{"compound": "an O vacancy near the interface of orthorhombic Hf0.5Zr0.5O2(100) on amorphous Al2O3", "system": "1.9 Å into the amorphous Al2O3 from interface 2, at a site bonded to 3 Al", "method": "DFT (r2SCAN)", "remark": "one site in one model; not converged with the cell's size; a lower structure may be missing; the same calculation in HSE06 missed its lab check", "(+2/0) charge transition level above the VBM of orthorhombic Hf0.5Zr0.5O2 [eV]": 3.05}